formula; symmetry; method; isochoric specific heat at 298 K [J/(g K)]
sodium hexafluorostannate(IV); P4₂/mnm, #136; r2SCAN meta-GGA; 0.686
PbC₄NH₅S₂; P-1, #2; r2SCAN+rVV10; 0.444
CsTmCoS₃; Cmcm, #63; r2SCAN+rVV10; 0.303
Sr₂MgP₂; Cmc2₁, #36; r2SCAN+rVV10; 0.442
CaLa₂Te₄; I-42d, #122; r2SCAN+rVV10; 0.206
barium magnesium niobium oxide; P-3m1, #164; r2SCAN meta-GGA; 0.395
chalcopyrite MgSnAs₂; -; r2SCAN+rVV10; 0.317
BaVF₆; P-1, #2; r2SCAN+U; 0.556
SrCu₂(TeO₃)₂Cl₂; P2₁, #4; r2SCAN meta-GGA; 0.418
Na₃Tl₃CaI₈; R-3m, #166; r2SCAN+rVV10; 0.212
olivine-type dicalcium germanate; -; r2SCAN meta-GGA; 0.620
Mg₃₀MnFeO₃₂; Pmmm, #47; r2SCAN+U; 0.876
α-anhydrous magnesium chloride; R-3m, #166; r2SCAN+rVV10; 0.718
kesterite Ag₂ZnGeSe₄; -; r2SCAN meta-GGA; 0.285
Sr₂AlVO₅; Ima2, #46; r2SCAN+U; 0.520
Sc₂(SeO₃)(SeO₄)(TeO₃); P2₁/c, #14; r2SCAN meta-GGA; 0.519